NaLa2CoZnB [P4/nmm, no. 129] by r²SCAN+rVV10 → bulk modulus 33 GPa
NaPd2 [Fd-3m, no. 227] by DFT-r2SCAN → density 7.37 g/cm³, energy above competing phases -66 meV/atom, cohesive energy 3.27 eV/atom, states at Fermi level 0.50 per eV per atom
RbHf2Ti2N5 [R-3m] by DFT-r2SCAN → calculated band gap 0.00 eV
Ca5V2O10 [P21/c] by r²SCAN+U → shear modulus 34 GPa, Young's modulus 88 GPa
RbPt2Zn3 [Cmcm] by DFT-r2SCAN → net moment 0.00 μB/atom
La5Al3Ti3O18 [P-1], (-111) surface by DFT-r2SCAN → surface energy 1.38 J/m2
PbZn15Sn16O48 [R3, no. 146] by r²SCANh → net moment 0.00 μB/atom
Ir10Au22Be15 [P2/m, no. 10], compare: mixture by RPBE → volume in RPBE 14.49 Å³ per atom, formation energy in RPBE -0.304 eV per atom
Hf2(CN2)N2 [P-3m1] by DFT-r2SCAN → energy of formation -1.29 eV/atom
Hf4N5 [I4/m, no. 87] by DFT-r2SCAN → volume 12.6 Å³/atom
Zn(OH)F [Pnma] by DFT-r2SCAN → energy of formation -1.79 eV/atom
GaAl4Se4S4 [F-43m, no. 216] by r²SCAN+rVV10 → energy of formation -0.94 eV/atom
Na2NiIrO6 [R3, no. 146] by r²SCAN+U → net moment 0.00 μB/atom
(0001)-oriented LaHf6N9 surface [P-31m, no. 162] by DFT-PBEsol → ionization energy 3.04 eV
LiIn2Al2As3Te2 [I-4m2, no. 119], neutral missing Te atom, Te-rich chemical potentials by r²SCAN+rVV10 → defect formation energy 3.23 eV
V2W10N13 [I4/mmm, no. 139], neutral missing N atom, N-rich chemical potentials by DFT-r2SCAN → defect formation energy 1.59 eV
Re3ON [P-3m1, no. 164] by DFT-r2SCAN → net moment 0.00 μB/atom
(10-11)-oriented Ti5CuAl3 surface [P63/mcm, no. 193] by DFT-r2SCAN → surface energy 2.03 J/m2
Li2PbTe2 [P-3m1, no. 164] by DFT-r2SCAN → energy of formation -0.90 eV/atom
Ti2S3 [P63/mmc] by r²SCAN+rVV10 → volume 17.8 Å³/atom
LiCo15(TeO3)8F16 [P1] by r²SCAN+U → energy of formation -1.70 eV/atom
HfAs2O5 [Pbcn], (101) surface by DFT-r2SCAN → surface energy 0.45 J/m2
LuAg3Sb2S6 [R-3], (10-11) surface by r²SCAN+rVV10 (remark: may be polar) → surface energy 0.70 J/m2
Ni6Ge3Sb [Pmc21] by DFT-r2SCAN → density 8.73 g/cm³, energy above competing phases 29 meV/atom, cohesive energy 4.45 eV/atom, states at Fermi level 0.56 per eV per atom
Ti3C [P-3m1, no. 164] by DFT-PBEsol → net moment 0.00 μB/atom
(0001)-oriented LiBC surface [P63/mmc, no. 194] by r²SCAN+rVV10 → surface energy 1.42 J/m2
AlV2O4 [Pmma, no. 51] by r²SCAN+U → shear modulus 95 GPa, Young's modulus 244 GPa
β-SnWO4 by a learned potential, on slabs that it relaxed and DFT didn't → mean surface energy of the equilibrium shape, from slabs that a learned potential relaxed and DFT didn't 0.36 J/m², share of the equilibrium shape on its main form of face, from slabs that a learned potential relaxed and DFT didn't 45 %, flatness of the equilibrium shape, from slabs that a learned potential relaxed and DFT didn't 1, elongation of the equilibrium shape, from slabs that a learned potential relaxed and DFT didn't 1, sphericity of the equilibrium shape, from slabs that a learned potential relaxed and DFT didn't 0.93
GeSi9 [I-4] by DFT-r2SCAN → density 2.66 g/cm³, energy above competing phases 2 meV/atom, cohesive energy 4.59 eV/atom
Cu2NiSi [P-3m1] by DFT-r2SCAN → energy of formation -0.06 eV/atom
SrSiP2 [I-42d, no. 122] by DFT-r2SCAN → net moment 0.00 μB/atom
Cs3TaP8 [I4/mcm] by vdW-DF-cx → density 3.56 g/cm³, energy above competing phases 191 meV/atom